Computed values

According to r2SCAN, harmonic, orthorhombic HoVO3 in Pnma, no. 62 (element: O) has a square root of the one-axis MSD of oxygen atoms at 298 K calculated with the r²SCAN functional of 0.072 Å.